Computed values

formula, symmetry, case, method, remark, result
gaseous Cu(PH3), -, name: (phosphine)copper, PBE0-D3(BJ)//ωB97X-D3(BJ), not checked against measurements, "ionisation energy (vertical) 5.95 eV; ionization energy (adiabatic) 5.88 eV; vertical electron affinity (VEA) 0.36 eV; electron affinity (adiabatic, anion in loosely held pieces) 0.81 eV; vertical detachment energy of the anion (weakly bound fragments) 1.24 eV"
a-InGaZnO (In:Ga:Zn = 1:1:4) with one O atom replaced by F, -, "charge -1, as a fluoride ion, with two electrons trapped near it, with F bonded to Zn at 1.95 Å, Zn at 2.00 Å", r2SCAN, a learned potential made the glass, highest harmonic vibrational frequency of the defect atoms (host fixed) 399 1/cm; Bader effective charge of that F -0.79 e
diamond cubic elemental silicon, #227, "O in an interstitial position neighboring a substitutional Pt dopant, charge -1, spin 1/2, about Cs symmetry, nucleus: Pt with 4 Si at 2.29 to 2.34 Å, part of the defect and with the most spin", HSE06, sensitive to the k-mesh, integrated spin magnetization in the atom's Voronoi volume 0.215 electrons; site-projected net spin of s character (PAW sphere) -0.003 electrons; l = 1 component of the spin population in the atom's PAW sphere 0.027 electrons; d-orbital spin population in the atom's PAW sphere 0.059 electrons
gaseous GeCl(OH)3, -, name: chlorotrihydroxygermane, ωB97M-V//ωB97X-D3(BJ), not checked against measurements, ionisation energy (vertical) 11.93 eV; ionization energy (adiabatic) 11.02 eV; adiabatic electron affinity EA_ad 0.88 eV; vertical photodetachment energy of the anion 3.24 eV
monoclinic P21/c HfO2 with 6.25% cation-site Sc doping and 1.56% of O sites vacant for charge compensation, -, "clamped to the polar phase's (001) plane at +3% biaxial strain, in its own lowest orientation, one quasi-random Hf30Sc2O63 cell", r²SCAN+rVV10, -, density ρ 9.619 g/cm3; effective IR-active phonon frequency 337 1/cm
perovskite SrTiO3:Ca (4 Ca_Sr per 8 f.u.), -, "one quasi-random cell, (111) film at 0% biaxial strain, space group P1", r²SCAN+rVV10, not checked against measurements, largest oxygen shift from the ideal position 0.39 angstrom
gaseous ZnF(NH2), -, name: amidofluorozinc, binary-encounter-Bethe (BEB) theory on Hartree-Fock orbitals with an ωB97M-V threshold, not checked against measurements, "k_iz (Maxwellian, T_e = 2 eV) 1e-16 m³/s; k_iz (Maxwellian, T_e = 3 eV) 8.7e-16 m³/s; k_iz (Maxwellian, T_e = 5 eV) 6e-15 m³/s; k_iz (Maxwellian, T_e = 10 eV) 3.4e-14 m³/s"
Ti(N(CH3)2)Cl2 adsorbed on Si-terminated C54-TiSi2(111) precovered with 17.6 Si per nm², -, 1.36 nm² cell, optB88-vdW//rev-vdW-DF2, the same calculation in rev-vdW-DF2 missed its lab check on clean surfaces; the surface itself rearranges; the layer rearranges into a lower form than its reference; the layer has a lower arrangement that the search missed; the search may have missed a lower arrangement of the layer, "formation energy relative to Ti(s), CH4(g), NH3(g), HCl(g) and H2(g) -3.29 eV; ΔE_ads relative to the clean surface (positive = weaker adsorption) -0.33 eV"